Calculated properties

Calculations on a surface Ti atom (bonded to 5 O, and to F of the adsorbate; 0.8 Å below the adsorbate-free surface's top heavy atom; one of 2 alike) beside intact adsorbed hexafluorobutadiene on bare, unpassivated (101) surface of the anatase polymorph of TiO2 (surface coverage 0.86 nm⁻²) with r2SCAN ΔSCF on r2SCAN+rVV10 geometries (remark: its lab check passed, but had no case like this; its calibration, in a metal, may not carry over; at best metastable, as a reacted form is lower; less sure, as electrons probably drifted into a level that the hole pulls down; less sure for a transition metal in a compound) yield a core-level Ti 2p3/2 binding energy (from the vacuum level of the adsorbate-free surface, calibrated to one measured line) of 463.31 eV.